Compound & Space group & Case & Functional & Remark & Result & experiment \\
\hline
CoGaTm & Pnma & - & PBE & - & lattice parameter a 6.623 Å; b-axis length 4.107 Å; lattice constant c 7.557 Å & - \\
KNaNbO$_{6}$Ta & Pmmm & - & PBEsol & - & lattice parameter a 3.966 Å; b-axis length 5.610 Å; lattice constant c 5.612 Å; ρ$_{calc}$ 5.744 g cm⁻³; mean nearest-neighbour distance 2.146 Å; shortest Ta–neighbor distance in the first coordination shell 1.983 Å & - \\
Mn$_{4}$NiZn$_{5}$ & Cmmm & biaxially strained by +1% in the (001) plane & PBEsol & - & lattice parameter a 4.165 Å; b-axis length 20.79 Å; lattice constant c 2.872 Å; ρ$_{calc}$ 8.083 g cm⁻³; mean nearest-neighbour distance 2.505 Å; shortest Mn–neighbor distance in the first coordination shell 2.533 Å & - \\
NbO$_{5}$Ta & P2$_{1}$/m & under an applied pressure of 8 GPa & PBEsol & - & lattice parameter a 3.855 Å; b-axis length 3.783 Å; lattice constant c 12.78 Å; ρ$_{calc}$ 6.304 g cm⁻³; mean nearest-neighbour distance 1.872 Å & - \\
MnPTe$_{3}$ & C2/m & - & rev-vdW-DF2 & - & lattice parameter a 7.318 Å; b-axis length 11.16 Å; lattice constant c 6.854 Å; ρ$_{calc}$ 5.942 g cm⁻³; mean nearest-neighbour distance 2.493 Å; interaxial angle β in the conventional cell 110.6 deg & - \\
Hf$_{5}$N$_{5}$O$_{2}$ & C2/m & uniaxial [010] strain of -1% & r2SCAN & - & lattice parameter a 10.37 Å; b-axis length 3.021 Å; lattice constant c 9.082 Å; ρ$_{calc}$ 12.05 g cm⁻³; mean nearest-neighbour distance 2.156 Å; shortest Hf–neighbor distance in the first coordination shell 2.104 Å & - \\
InGa2AlO6 & R3 & +0.5% uniaxial strain along [0001] & PBEsol & - & lattice parameter a 5.083 Å; lattice constant c 13.54 Å; ρ$_{calc}$ 6.201 g cm⁻³; mean nearest-neighbour distance 1.935 Å; shortest O–neighbor distance in the first coordination shell 1.900 Å; d$_{max}$ from O to its first coordination shell 2.272 Å & - \\
ordered Si$_{0.5}$Sn$_{0.5}$ & Pmma & biaxially strained by -2.4% in the (001) plane & PBEsol & - & lattice parameter a 4.054 Å; b-axis length 4.147 Å; lattice constant c 6.152 Å; ρ$_{calc}$ 4.713 g cm⁻³; mean nearest-neighbour distance 2.482 Å; shortest Si–neighbor distance in the first coordination shell 2.397 Å & - \\
ordered InP$_{0.5}$Sb$_{0.5}$ & P3m1 & uniaxial [0001] strain of +1% & PBE & - & lattice parameter a 4.431 Å; lattice constant c 7.402 Å; ρ$_{calc}$ 5.045 g cm⁻³; mean nearest-neighbour distance 2.668 Å; shortest Sb–neighbor distance in the first coordination shell 2.799 Å; d$_{max}$ from Sb to its first coordination shell 2.889 Å & - \\
Fe$_{2}$MnPd & P3m1 & biaxially strained by +1% in the (0001) plane & PBEsol & not the ground state; doubtful & lattice parameter a 2.586 Å; lattice constant c 8.089 Å; ρ$_{calc}$ 9.677 g cm⁻³; mean nearest-neighbour distance 2.431 Å; shortest Mn–neighbor distance in the first coordination shell 2.342 Å; d$_{max}$ from Mn to its first coordination shell 2.624 Å & - \\
O$_{2}$Ti & Pca2$_{1}$ & under an applied pressure of 8 GPa & PBE & - & lattice parameter a 4.997 Å; b-axis length 4.673 Å; lattice constant c 4.774 Å; ρ$_{calc}$ 4.759 g cm⁻³; mean nearest-neighbour distance 1.888 Å; average nearest-neighbor distance at the 7-coordinate Ti site 2.028 Å & O2Ti (phase not stated) at ambient pressure: density 4.2 g/cm³ (300 K) \\
ordered Sn$_{0.1}$Si$_{0.4}$Ge$_{0.5}$ & R3m & biaxially strained by -1.5% in the (0001) plane & PBEsol & - & lattice parameter a 3.931 Å; lattice constant c 49.45 Å; ρ$_{calc}$ 4.474 g cm⁻³; mean nearest-neighbour distance 2.408 Å; shortest Sn–neighbor distance in the first coordination shell 2.531 Å; d$_{max}$ from Sn to its first coordination shell 2.630 Å & - \\